Within GGA-PBEsol, tetragonal Ag$_2$HgGeS$_4$ in I$\bar{4}$2m (-3% biaxial strain parallel to (001)) (remark: without LO-TO splitting) is found to have a highest optical phonon frequency at Γ of 379 cm⁻¹.